DFT results

At the r2SCAN meta-GGA level, TiTa2SiC4 in P3m1, #156 shows a lowest optical phonon frequency at Γ (imaginary shown as negative) of 67.11 1/cm.

At the DFT (PBEsol) level, ordered Cd0.5Hg0.5Se in Pmn2_1, #31 shows a lowest optical phonon frequency at Γ (imaginary shown as negative) of 21.78 1/cm, an average lattice thermal conductivity at 300 K of 1.380 W/(m K) and a direction-averaged lattice contribution to the thermal conductivity at 300 K with every element isotopically pure of 1.386 W/(m K).

At the r2SCAN meta-GGA level, RhAsSe in P2_13, #198 shows a lowest optical phonon frequency at Γ (imaginary shown as negative) of 128.6 1/cm, an average high-frequency dielectric constant of 18.74, a mean long-wavelength refractive index of 4.329 and a birefringence (n_e − n_o) of 0.000.

At the vdW-DF-C09 level, Cs2NaZnF6 in Fm-3m, #225 (at 4 GPa) shows a lowest optical phonon frequency at Γ (imaginary shown as negative) of 91.80 1/cm.